DFT results

optB88-vdW run on Pd6BBi2 in Fm-3m, substitutional Sn impurity at the Bi site (Sn_Bi), 1 out of 8 (remark: doubtful: it includes the strain energy of another functional's geometry) finished: substitution energy = -0.76 eV
DFT (r2SCAN) run on CuAlSTe in Cc, substitutional I impurity at the Te site (I_Te), 1 out of 10 finished: substitution energy = 1.88 eV
SevenNet-0 (machine-learned potential) run on orthorhombic AgAlO2, substitutional Na impurity at the Ag site (Na_Ag), 1 out of 8 finished: substitution energy = -2.82 eV
DFT (r2SCAN) run on rock-salt TiC in Fm-3m, La substituting for Ti, 1 in 16 (remark: doubtful) finished: substitution energy = 6.98 eV
DFT (r2SCAN) run on orthorhombic LaScO3 in Pnma, P substituting for O (4-fold site), 1 in 24 finished: substitution energy = 7.86 eV
r2SCAN+rVV10 run on wolframite-type ScNbO4, substitutional Li impurity at the Sc site (Li_Sc), 1 out of 8 finished: substitution energy = 9.53 eV
hybrid DFT (HSE06) run on Sr2MgAg in Fm-3m, Cd substituting for Mg, 1 in 8 finished: substitution energy = -0.64 eV
PET-MAD-S 1.6 (machine-learned potential) run on PtPd3Sb in C2/m, substitutional In impurity at the Pd site (In_Pd) (next to 6 Pd, 1 Pt and 5 Sb), 1 out of 18 finished: substitution energy = 0.09 eV
DFT (PBEsol) run on V9Te8 in P1, substitutional Mo impurity at the vanadium site (Mo_V) (site 1 of 9), 1 out of 18 finished: substitution energy = 0.43 eV
mBEEF run on beta-ZrSi in Cmcm, substitutional In impurity at the Si site (In_Si), 1 out of 12 (remark: doubtful: it includes the strain energy of another functional's geometry) finished: substitution energy = 1.57 eV
DFT (r2SCAN) run on CaNi4B in P6/mmm, substitutional Al impurity at the B site (Al_B), 1 out of 6 finished: substitution energy = 1.15 eV
DFT (r2SCAN) run on TiCrN2 in P-3m1, In substituting for Cr (site 2 of 2), 1 in 12 (remark: not the ground state) finished: substitution energy = 2.41 eV
hybrid DFT (HSE06) run on PbSe2 in I4/mcm, substitutional Mn impurity at the Pb site (Mn_Pb), 1 out of 8 (remark: doubtful: it includes the strain energy of another functional's geometry) finished: substitution energy = -0.16 eV
hybrid DFT (HSE06) run on HfPd3Ga2 in P-3m1, substitutional Li impurity at the Pd site (Li_Pd) (next to 7 Ga, 1 Hf and 6 Pd), 1 out of 18 finished: substitution energy = 0.76 eV
DFT (r2SCAN) run on Fe4PtNi3 in P4/mmm, Mn substituting for Ni (site 1 of 3), 1 in 12 finished: substitution energy = 0.65 eV
DFT (r2SCAN) run on rock-salt ScS in Fm-3m, substitutional Pd impurity at the Sc site (Pd_Sc), 1 out of 16 (remark: doubtful) finished: substitution energy = 1.99 eV